DFT results

Within r2SCAN, HfTa2B2 in No. 127 is found to have a net moment of 0.00 μB/atom.
Within r2SCAN, Ta3Si2 in No. 127 is found to have a net moment of 0.00 μB/atom.
Within r2SCAN, NbCuSi in No. 129 is found to have a net moment of 0.00 μB/atom.
Pd4InAs3 in Imm2 was studied in r2SCAN, where its net moment equals 0.00 μB/atom.
Within r2SCAN, Hf2NbIn in No. 225 is found to have a net moment of 0.00 μB/atom.